| Formula | Space group | Method | Atomization energy per unit volume calculated with AFQMC [eV/Å³] |
|---|---|---|---|
| CaO3 | Aea2 | derived from r²SCAN and from AFQMC on cohesion (with the RPA's size correction) | 0.336 |
| AlScCO | P63mc | derived from r²SCAN and from AFQMC on cohesion (with the RPA's size correction) | 0.550 |
| β-B2O3 | Cmc21 | derived from r²SCAN and from AFQMC on cohesion (with the RPA's size correction) | 0.893 |
| ordered MgSiAs0.5P1.5 | C2 | derived from r²SCAN and from AFQMC on cohesion (with the RPA's size correction) | 0.175 |